Computed values

Ti5VSn2O2 in Amm2, orthorhombic, P = 9 GPa | PBEsol+DMFT | largest lasting moment of a d shell in the paramagnet: 0.452 μB | largest instantaneous moment of a d shell: 1.945 μB | mass enhancement of the quasiparticles: 1.326
Ru5Co in Cmmm | PBEsol+DMFT | largest lasting moment of a d shell in the paramagnet: 0.276 μB | largest instantaneous moment of a d shell: 1.584 μB | mass enhancement of the quasiparticles: 1.301
CrGaF6 in P3, trigonal | PBEsol+DMFT | largest lasting moment of a d shell in the paramagnet: 2.943 μB | largest instantaneous moment of a d shell: 3.023 μB
Ba2MoWO6 in Fm-3m, cubic | PBEsol+DMFT | largest lasting moment of a d shell in the paramagnet: 1.674 μB | largest instantaneous moment of a d shell: 2.253 μB | mass enhancement of the quasiparticles: 3.496